Relaxed structures from a DFT study of C2H2 adsorbed on Al/Co-terminated CoAl(110) precovered with 4.4 AlCl per nm²

They can include metastable forms and reference structures, such as a clean host or a free molecule. Learned potentials proposed many of the starting structures, and made any amorphous part.

A slab (Al36C2Cl4Co32H2), relaxed in rev-vdW-DF2 with the first 32 atoms held:
76
Lattice="9.8332 0 0 -3.2777 9.2708 0 0 0 22.5" pbc="T T F"
Al 0 0 6
Co 2.458 0 6
Al 4.917 0 6
Co 7.375 0 6
Co -0.819 2.318 6
Al 1.639 2.318 6
Co 4.097 2.318 6
Al 6.555 2.318 6
Al -1.639 4.635 6
Co 0.819 4.635 6
Al 3.278 4.635 6
Co 5.736 4.635 6
Co -2.458 6.953 6
Al 0 6.953 6
Co 2.458 6.953 6
Al 4.917 6.953 6
Co 0.819 1.159 8.007
Al 3.278 1.159 8.007
Co 5.736 1.159 8.007
Al 8.194 1.159 8.007
Al 0 3.477 8.007
Co 2.458 3.477 8.007
Al 4.917 3.477 8.007
Co 7.375 3.477 8.007
Co -0.819 5.794 8.007
Al 1.639 5.794 8.007
Co 4.097 5.794 8.007
Al 6.555 5.794 8.007
Al -1.639 8.112 8.007
Co 0.819 8.112 8.007
Al 3.278 8.112 8.007
Co 5.736 8.112 8.007
Al 4.908 0.006 10.027
Co 7.372 0.001 10.031
Al 1.626 2.327 9.996
Co 4.104 2.316 10.014
Al 6.544 2.3 10.002
Co 9.008 2.307 10.001
Al -1.628 4.628 9.991
Co 0.827 4.644 10.001
Al 3.285 4.647 10.035
Co 5.732 4.635 10.015
Al 4.927 6.946 9.994
Co -2.459 6.957 10.015
Al 0.013 6.97 10.002
Co 2.457 6.956 10.031
Co -0.815 9.265 10.014
Al 6.547 9.26 10.035
Co 7.347 3.404 11.92
Co -0.76 5.845 11.92
Co 0.839 1.217 11.974
Al 3.266 1.167 12.003
Co 2.41 3.439 11.974
Al 3.221 8.152 11.986
Al 8.27 1.115 12.081
Co 5.737 1.187 12.131
Al -0.078 3.532 12.085
Al 4.841 3.53 12.061
Al 1.705 5.738 12.081
Al 6.715 5.682 12.063
Co 4.195 5.898 12.061
Co 5.671 7.985 12.061
Co 0.793 8.101 12.131
Al -1.714 8.166 12.061
C 5.506 6.536 13.482
C 4.385 7.329 13.489
Al 1.632 2.322 13.878
Al 6.675 2.548 13.903
Al -0.177 6.763 13.903
Al 4.897 0.014 13.968
H 6.006 6.183 14.398
H 3.906 7.667 14.42
Cl 6.775 3.058 15.94
Cl -0.625 6.499 15.94
Cl 1.806 2.199 15.971
Cl 1.948 9.052 16.038

A slab (Al36C2Cl4Co32H2), relaxed in rev-vdW-DF2 with the first 32 atoms held:
76
Lattice="9.8332 0 0 -3.2777 9.2708 0 0 0 22.5" pbc="T T F"
Al 0 0 6
Co 2.458 0 6
Al 4.917 0 6
Co 7.375 0 6
Co -0.819 2.318 6
Al 1.639 2.318 6
Co 4.097 2.318 6
Al 6.555 2.318 6
Al -1.639 4.635 6
Co 0.819 4.635 6
Al 3.278 4.635 6
Co 5.736 4.635 6
Co -2.458 6.953 6
Al 0 6.953 6
Co 2.458 6.953 6
Al 4.917 6.953 6
Co 0.819 1.159 8.007
Al 3.278 1.159 8.007
Co 5.736 1.159 8.007
Al 8.194 1.159 8.007
Al 0 3.477 8.007
Co 2.458 3.477 8.007
Al 4.917 3.477 8.007
Co 7.375 3.477 8.007
Co -0.819 5.794 8.007
Al 1.639 5.794 8.007
Co 4.097 5.794 8.007
Al 6.555 5.794 8.007
Al -1.639 8.112 8.007
Co 0.819 8.112 8.007
Al 3.278 8.112 8.007
Co 5.736 8.112 8.007
Co 2.459 0 10.013
Al 4.901 0.003 10.016
Co 7.375 0 9.993
Co -0.805 2.308 10.035
Al 1.647 2.304 10.015
Co 4.103 2.326 10.001
Al 6.579 2.323 10.007
Co 0.82 4.636 9.993
Co 5.736 4.635 10.021
Al 8.198 4.611 10.007
Al 3.275 4.66 10.007
Al 4.893 6.948 10.007
Co 7.369 6.945 10.001
Al -0.008 6.967 10.016
Co 2.445 6.963 10.035
Al -3.262 9.268 10.015
Co 5.78 1.207 11.936
Co 2.49 3.534 11.936
Co -0.85 5.737 11.936
Co 5.693 8.063 11.935
Co 0.866 1.126 12.006
Al 4.925 3.487 12.017
Al 6.549 5.783 12.017
Co 0.774 8.144 12.007
Al 8.254 1.089 12.064
Al 3.342 1.249 12.137
Al 0.086 3.443 12.064
Co 7.41 3.453 12.136
Al 1.554 5.827 12.066
Co 4.064 5.818 12.136
Al -1.702 8.022 12.137
Al 3.219 8.181 12.065
C 1.882 0.408 13.509
C -0.242 8.863 13.509
Al 6.475 2.144 13.905
Al 3.145 4.499 13.905
Al -1.501 4.769 13.905
Al 5.002 7.125 13.904
H 1.456 0.709 14.478
H 0.184 8.562 14.478
Cl 6.323 1.877 15.982
Cl 2.971 4.25 15.982
Cl -1.296 5.003 15.981
Cl 5.181 7.377 15.981

A slab (Al36C2Cl4Co32H2), relaxed in rev-vdW-DF2 with the first 32 atoms held:
76
Lattice="9.8332 0 0 -3.2777 9.2708 0 0 0 22.5" pbc="T T F"
Al 0 0 6
Co 2.458 0 6
Al 4.917 0 6
Co 7.375 0 6
Co -0.819 2.318 6
Al 1.639 2.318 6
Co 4.097 2.318 6
Al 6.555 2.318 6
Al -1.639 4.635 6
Co 0.819 4.635 6
Al 3.278 4.635 6
Co 5.736 4.635 6
Co -2.458 6.953 6
Al 0 6.953 6
Co 2.458 6.953 6
Al 4.917 6.953 6
Co 0.819 1.159 8.007
Al 3.278 1.159 8.007
Co 5.736 1.159 8.007
Al 8.194 1.159 8.007
Al 0 3.477 8.007
Co 2.458 3.477 8.007
Al 4.917 3.477 8.007
Co 7.375 3.477 8.007
Co -0.819 5.794 8.007
Al 1.639 5.794 8.007
Co 4.097 5.794 8.007
Al 6.555 5.794 8.007
Al -1.639 8.112 8.007
Co 0.819 8.112 8.007
Al 3.278 8.112 8.007
Co 5.736 8.112 8.007
Al 4.912 0.004 10.012
Al 1.621 2.33 9.988
Co 4.115 2.325 9.992
Al 6.55 2.306 10.006
Co 9.006 2.313 10.002
Al -1.629 4.629 10.007
Co 0.821 4.644 10.002
Al 3.283 4.645 10.04
Co 5.732 4.635 10.025
Al 4.926 6.947 9.999
Co -2.459 6.957 10.026
Al 0.009 6.962 10.007
Co 2.459 6.957 10.034
Co -0.82 9.252 9.992
Co 4.094 9.27 10.035
Al 6.548 9.263 10.04
Al 3.237 1.188 11.906
Co 0.844 1.227 11.974
Co 2.401 3.429 11.975
Co 7.343 3.4 11.953
Co -0.757 5.851 11.956
Al 3.204 8.164 12.01
Al 8.279 1.118 12.067
Co 5.719 1.186 12.106
Al -0.072 3.527 12.113
Al 4.833 3.525 12.079
Al 1.706 5.728 12.065
Al 6.709 5.686 12.072
Co 4.187 5.901 12.068
Co 5.665 7.991 12.069
Co 0.789 8.12 12.104
Al -1.711 8.174 12.081
C 5.495 6.543 13.49
C 4.373 7.337 13.492
Al 4.654 0.185 13.911
Al 6.688 2.47 13.908
Al -0.088 6.777 13.908
Al 1.686 2.28 13.96
H 5.99 6.192 14.409
H 3.884 7.681 14.417
Cl 3.353 1.103 15.474
Cl 0.609 3.027 15.645
Cl 6.694 2.509 16.021
Cl -0.06 6.752 16.022

A slab (Al36C2Cl4Co32H2), relaxed in rev-vdW-DF2 with the first 32 atoms held:
76
Lattice="9.8332 0 0 -3.2777 9.2708 0 0 0 22.5" pbc="T T F"
Al 0 0 6
Co 2.458 0 6
Al 4.917 0 6
Co 7.375 0 6
Co -0.819 2.318 6
Al 1.639 2.318 6
Co 4.097 2.318 6
Al 6.555 2.318 6
Al -1.639 4.635 6
Co 0.819 4.635 6
Al 3.278 4.635 6
Co 5.736 4.635 6
Co -2.458 6.953 6
Al 0 6.953 6
Co 2.458 6.953 6
Al 4.917 6.953 6
Co 0.819 1.159 8.007
Al 3.278 1.159 8.007
Co 5.736 1.159 8.007
Al 8.194 1.159 8.007
Al 0 3.477 8.007
Co 2.458 3.477 8.007
Al 4.917 3.477 8.007
Co 7.375 3.477 8.007
Co -0.819 5.794 8.007
Al 1.639 5.794 8.007
Co 4.097 5.794 8.007
Al 6.555 5.794 8.007
Al -1.639 8.112 8.007
Co 0.819 8.112 8.007
Al 3.278 8.112 8.007
Co 5.736 8.112 8.007
Al 4.917 0 9.996
Co 7.394 0.011 10.016
Al 1.643 2.303 9.997
Co 4.106 2.326 9.995
Al 6.554 2.338 10.043
Co 9.011 2.304 10.031
Al -1.639 4.635 9.993
Co 0.819 4.643 10.01
Al 3.278 4.635 9.986
Co 5.737 4.628 10.01
Al 0.001 6.933 10.042
Co 2.449 6.945 9.995
Co -2.456 6.966 10.03
Al 4.912 6.968 9.997
Co -0.838 9.261 10.016
Al 0 0 10.054
Co 2.474 3.474 11.93
Co 4.081 5.797 11.929
Co 5.707 1.142 11.977
Al 3.292 1.16 11.982
Al 0.076 3.438 11.969
Al 6.478 5.834 11.97
Co 0.849 8.129 11.977
Al 3.262 8.111 11.982
Co 0.834 1.146 12.132
Al 8.119 1.208 12.091
Co 7.44 3.584 12.068
Co -0.885 5.686 12.068
Al -1.562 8.062 12.086
Co 5.721 8.125 12.132
Al 4.909 3.477 12.171
Al 1.647 5.794 12.171
C -1.084 4.232 13.48
C 7.639 5.04 13.48
Al 4.915 0.001 13.867
Al 1.846 2.524 13.891
Al 4.704 6.749 13.891
Al -3.268 9.264 13.981
H -0.603 3.887 14.408
H 7.16 5.386 14.408
Cl 1.929 3.018 15.933
Cl 4.585 6.28 15.936
Cl 4.901 0.015 15.969
Cl -3.219 9.232 16.082

A slab (Al36Cl4Co32), relaxed in rev-vdW-DF2 with the first 32 atoms held:
72
Lattice="9.8332 0 0 -3.2777 9.2708 0 0 0 22.5" pbc="T T F"
Al 0 0 6
Co 2.458 0 6
Al 4.917 0 6
Co 7.375 0 6
Co -0.819 2.318 6
Al 1.639 2.318 6
Co 4.097 2.318 6
Al 6.555 2.318 6
Al -1.639 4.635 6
Co 0.819 4.635 6
Al 3.278 4.635 6
Co 5.736 4.635 6
Co -2.458 6.953 6
Al 0 6.953 6
Co 2.458 6.953 6
Al 4.917 6.953 6
Co 0.819 1.159 8.007
Al 3.278 1.159 8.007
Co 5.736 1.159 8.007
Al 8.194 1.159 8.007
Al 0 3.477 8.007
Co 2.458 3.477 8.007
Al 4.917 3.477 8.007
Co 7.375 3.477 8.007
Co -0.819 5.794 8.007
Al 1.639 5.794 8.007
Co 4.097 5.794 8.007
Al 6.555 5.794 8.007
Al -1.639 8.112 8.007
Co 0.819 8.112 8.007
Al 3.278 8.112 8.007
Co 5.736 8.112 8.007
Co 7.358 0.011 10.016
Al 1.629 2.325 10.002
Co 4.11 2.305 10.014
Al 6.547 2.304 10.019
Co 9.005 2.319 9.999
Co 0.815 4.643 9.999
Al 3.282 4.64 10.012
Co 5.743 4.622 9.998
Al 8.186 4.641 10.005
Al 4.929 6.944 9.999
Co -2.444 6.951 9.998
Al 0.01 6.965 10.019
Co 2.442 6.965 10.016
Co -0.803 9.263 10.014
Al 6.553 9.265 10.012
Al 1.648 9.264 10.055
Co 7.333 3.451 11.944
Co -0.809 5.842 11.944
Co 4.136 5.806 11.929
Co 5.738 8.072 11.929
Co 0.84 1.201 11.967
Al 3.285 1.153 12.015
Co 2.425 3.443 11.967
Al 8.276 1.122 12.086
Al -0.08 3.533 12.081
Al 4.847 3.514 12.089
Al 1.701 5.73 12.086
Al 3.337 8.07 12.069
Al -1.697 8.165 12.089
Co 5.77 1.165 12.154
Al 6.586 5.773 12.18
Co 0.824 8.078 12.154
Al 1.626 2.327 13.869
Al 6.717 2.537 13.932
Al -0.153 6.728 13.932
Al 1.682 9.24 13.993
Cl 1.723 2.26 15.962
Cl 7.005 2.928 15.969
Cl -0.428 6.327 15.969
Cl 1.797 9.159 16.085
